V3MoSi2 [Cmmm] by DFT-r2SCAN => density 6.334 g/cm³, mean distance to the nearest neighbour 2.538 Å, lattice constant a 4.028 Å, lattice constant b 11.81 Å, lattice constant c 3.362 Å, mean distance from the V site to its 12 nearest neighbours 2.681 Å